[DFT-PBE] perovskite YTiO3 in Pnma, (100) surface, 8.6 Å film: mean distance to the nearest neighbour = 2.016 Å, distance between the film's outermost nuclei = 7.478 Å, shortest distance between two atoms = 1.846 Å
[DFT-PBEsol] Ni3Sn2 in Pnma, (100) surface, 10.6 Å film: mean distance to the nearest neighbour = 2.506 Å, distance between the film's outermost nuclei = 9.763 Å, shortest distance between two atoms = 2.404 Å
[PBE+D3(BJ)] HfTiN2Cl2 in P21/m, sheet, 1 layer: mean distance to the nearest neighbour = 2.192 Å, height between the outermost atoms = 5.720 Å, lattice constant a = 3.379 Å, lattice constant b = 8.038 Å
[DFT-PBE] hcp Zn, (10-10) face, 9.1 Å thin film: mean distance to the nearest neighbour = 2.626 Å, distance between the film's outermost nuclei = 7.274 Å, shortest distance between two atoms = 2.626 Å
[DFT-PBEsol] MnP-type PdSi in Pnma, (001) surface, 9.1 Å film: mean distance to the nearest neighbour = 2.416 Å, distance between the film's outermost nuclei = 8.010 Å, shortest distance between two atoms = 2.395 Å
[DFT-PBEsol] θ-TaN in P-6m2, hexagonal, (11-20) face, 7.3 Å thin film: mean distance to the nearest neighbour = 2.135 Å, distance between the film's outermost nuclei = 5.674 Å, shortest distance between two atoms = 2.050 Å
[PBE+D3(BJ)] AlInS3 in Cm, monoclinic, two-dimensional crystal, 3L: mean distance to the nearest neighbour = 2.398 Å, height between the outermost atoms = 23.76 Å, mean spacing of the layers = 8.930 Å
[DFT-PBE] InMnNi2 in Fm-3m, cubic, (110) face, 8.6 Å thin film: mean distance to the nearest neighbour = 2.532 Å, distance between the film's outermost nuclei = 7.115 Å, shortest distance between two atoms = 2.480 Å
[DFT-PBEsol] α-quartz SiO2 in P3221, (0001) surface, 9.1 Å film (remark: doubtful: the pseudopotential, basis or grid may have caused an error): mean distance to the nearest neighbour = 1.603 Å, shortest distance between two atoms = 1.529 Å
[DFT-PBE] NiCoFe2B2 in Fmm2, orthorhombic, (110) face, 3.6 Å thin film: mean distance to the nearest neighbour = 1.966 Å, distance between the film's outermost nuclei = 2.520 Å, shortest distance between two atoms = 1.812 Å
[PBE+D3(BJ)] BiSb3Se2Te4 in Cm, monoclinic, two-dimensional crystal, 1L: mean distance to the nearest neighbour = 2.975 Å, height between the outermost atoms = 7.149 Å, lattice constant a = 4.180 Å, lattice constant b = 7.252 Å
[DFT-PBEsol] NbLaBa2O6 in C2/m, monoclinic, (010) face, 12.1 Å thin film: mean distance to the nearest neighbour = 2.153 Å, distance between the film's outermost nuclei = 11.32 Å, shortest distance between two atoms = 1.840 Å
[r2SCAN+D3(BJ)] TiHfSe4 in C2/m, monoclinic, two-dimensional crystal, 2L: mean distance to the nearest neighbour = 2.583 Å, height between the outermost atoms = 9.264 Å, mean spacing of the layers = 6.138 Å
[DFT-PBEsol] Zn5Se3Te2 in Imm2, orthorhombic, (100) face, 6.2 Å thin film: mean distance to the nearest neighbour = 2.439 Å, distance between the film's outermost nuclei = 4.682 Å, shortest distance between two atoms = 2.385 Å
[DFT-PBE] AgCoV in Imm2, orthorhombic, (100) face, 7.5 Å thin film (remark: doubtful): mean distance to the nearest neighbour = 2.388 Å, distance between the film's outermost nuclei = 6.628 Å, shortest distance between two atoms = 2.179 Å
[DFT-PBEsol] MoAs in P63/mmc, (11-20) surface, 8.3 Å film: mean distance to the nearest neighbour = 2.423 Å, distance between the film's outermost nuclei = 7.608 Å, shortest distance between two atoms = 2.313 Å
[DFT (r2SCAN)] Ti2SiGe in C2/m, monoclinic, (010) face, 5.4 Å thin film: mean distance to the nearest neighbour = 2.627 Å, distance between the film's outermost nuclei = 3.976 Å, shortest distance between two atoms = 2.587 Å
[DFT-PBEsol] Sn2Mo in P6222, hexagonal, (0001) face, 4.9 Å thin film: mean distance to the nearest neighbour = 2.759 Å, distance between the film's outermost nuclei = 2.878 Å, shortest distance between two atoms = 2.759 Å
[DFT-PBE] NaLiC2 in Imm2, (100) surface, 6.1 Å film: mean distance to the nearest neighbour = 1.814 Å, distance between the film's outermost nuclei = 4.301 Å, shortest distance between two atoms = 1.261 Å
[DFT-PBE] CoFeCaAs2 in I-4m2, tetragonal, (100) face, 5.8 Å thin film (remark: doubtful: the cell's symmetry or starting geometry may have kept it from a lower structure): mean distance to the nearest neighbour = 2.439 Å, distance between the film's outermost nuclei = 4.136 Å, shortest distance between two atoms = 2.247 Å
[DFT-PBE] B20 AlPd, (001) face, 4.9 Å thin film: mean distance to the nearest neighbour = 2.540 Å, distance between the film's outermost nuclei = 3.114 Å, shortest distance between two atoms = 2.528 Å
[DFT-PBE] AlGaIn2Sb4 in Cm, monoclinic, (010) face, 9.1 Å thin film: mean distance to the nearest neighbour = 2.734 Å, distance between the film's outermost nuclei = 7.558 Å, shortest distance between two atoms = 2.670 Å
[DFT-PBEsol] fergusonite NbLaO4, (010) face, 17.1 Å thin film: mean distance to the nearest neighbour = 1.957 Å, distance between the film's outermost nuclei = 16.18 Å, shortest distance between two atoms = 1.825 Å
[PBE+D3(BJ)] Pt2SnSe6 in C2/m, monoclinic, two-dimensional crystal, 2L: mean distance to the nearest neighbour = 2.540 Å, height between the outermost atoms = 8.397 Å, mean spacing of the layers = 5.370 Å
[DFT-PBE] CuAl2-type NiTa2, (101) face, 9.6 Å thin film: mean distance to the nearest neighbour = 2.542 Å, distance between the film's outermost nuclei = 7.960 Å, shortest distance between two atoms = 2.433 Å
[DFT-PBE] bcc Mo, (110) face, 8.9 Å thin film: mean distance to the nearest neighbour = 2.664 Å, distance between the film's outermost nuclei = 6.540 Å, shortest distance between two atoms = 2.664 Å
[DFT-PBEsol] Sn2CGe in P63mc, hexagonal, (10-10) face, 13.5 Å thin film: mean distance to the nearest neighbour = 2.306 Å, distance between the film's outermost nuclei = 13.75 Å, shortest distance between two atoms = 2.108 Å
[DFT-PBE] Al3Ru2, (001) surface slab, approx. thickness 7 Å, Co instead of the outermost Al: mean distance to the nearest neighbour = 2.541 Å, height between the outermost atoms = 5.383 Å, distance from a replaced site to the nearest atom of the rest of the film = 2.516 Å
[DFT-PBE] AlGa4As5 in I-4, tetragonal, (100) face, 4.5 Å thin film: mean distance to the nearest neighbour = 2.435 Å, distance between the film's outermost nuclei = 3.929 Å, shortest distance between two atoms = 2.357 Å
[DFT-PBEsol] Al3GaTe2SeS, sheet: mean distance to the nearest neighbour = 2.495 Å, height between the outermost atoms = 5.046 Å, lattice constant a = 3.851 Å, lattice constant b = 6.672 Å, mean distance from Al to its 4 nearest neighbours = 2.551 Å, mean distance from Ga to its 4 nearest neighbours = 2.488 Å
[DFT-PBE] Ga3Ta2, (100) surface slab, parent-cubic {310} orientation, thickness of about 10 Å, with replacement of the outermost gallium by aluminum: mean distance to the nearest neighbour = 2.718 Å, height between the outermost atoms = 8.708 Å, distance from a replaced site to the nearest atom of the rest of the film = 2.654 Å
[DFT-PBEsol] WTa2Si6 in C222, orthorhombic, (001) face, 13.0 Å thin film: mean distance to the nearest neighbour = 2.540 Å, distance between the film's outermost nuclei = 10.99 Å, shortest distance between two atoms = 2.508 Å